Crystal & Case & Functional & Remark & Electronic reaction energy ΔE$_{r}$ [eV] & Thermodynamic driving force as ΔG of reaction at 200 °C, each gas at 1 bar [eV] & Thermodynamic driving force as ΔG of reaction at 300 °C, each gas at 1 bar [eV] & Thermodynamic driving force as ΔG of reaction at 400 °C, each gas at 1 bar [eV] \\
\hline
reaction 1/2 [CoCl2]2(g) + 2/3 SiH3CH3(g) → Co(s) + 2/3 SiCl3CH3(g) + H2(g) & - & optB88-vdW//rev-vdW-DF2 & this method missed its lab check, putting depositions too far uphill & -2.34 & -2.39 & -2.39 & -2.40 \\
reaction WCl$_{5}$(g) + 5/2 HCHO(g) → W(s) + 5/2 CO(g) + 5 HCl(g) & - & rev-vdW-DF2 & this method missed its lab check, putting depositions too far uphill & 1.74 & -1.18 & -1.70 & -2.22 \\
reaction MoO2(acac)2(g) + 6 SiH(CH3)3(g) → Mo(s) + 5 Si(CH3)3(OH)(g) + 3 CHCCCH(g) + SiO(g) + 7 H2(g) + CH4(g) & acac: acetylacetonate & r2SCAN+rVV10//rev-vdW-DF2 & this method missed its lab check, putting depositions too far uphill & 13.95 & 5.66 & 4.20 & 2.72 \\
the reaction 3 Al(CH3CH(CH2)CH3)3(g) + 1/2 [Cu(Me-amd)]2(g) → CuAl2(s) + Al(CH3CH(CH2)CH3)2(Me-amd)(g) + 7 CH3C(CH2)CH3(g) + 7/2 H2(g) & Me-amd: N,N'-dimethylacetamidinate & rev-vdW-DF2 & this method missed its lab check, putting depositions too far uphill & 2.35 & -4.26 & -5.43 & -6.61 \\
reaction Ni(Me-amd)2(g) + 4 H2O2(g) → Ni(s) + 4 CO2(g) + 4 HCN(g) + 11 H2(g) & Me-amd: N,N'-dimethylacetamidinate & RPBE//rev-vdW-DF2 & this method missed its lab check, putting depositions too far uphill & -5.18 & -16.17 & -17.94 & -19.73 \\
reaction Ti(N(CH3)2)4(g) + 7 AlH3(N(CH3)3)(g) → Al3Ti(s) + 4 AlH2(N(CH3)2)(g) + 7 N(CH3)3(g) + 13/2 H2(g) & - & RPBE//rev-vdW-DF2 & this method missed its lab check, putting depositions too far uphill & 0.33 & -5.89 & -7.07 & -8.26 \\
reaction HfF$_{4}$(g) + 5 SiHCl$_{3}$(g) → HfSi(cr) + 4 SiCl$_{3}$F(g) + H$_{2}$(g) + 3 HCl(g) & - & r2SCAN+rVV10//rev-vdW-DF2 & this method missed its lab check, putting depositions too far uphill & 1.89 & 0.93 & 0.74 & 0.55 \\
reaction TiI4(g) + N2H4(g) → TiN(s) + 1/2 N2(g) + 4 HI(g) & - & optB88-vdW//rev-vdW-DF2 & this method missed its lab check, putting depositions too far uphill & 0.54 & -1.51 & -1.81 & -2.12 \\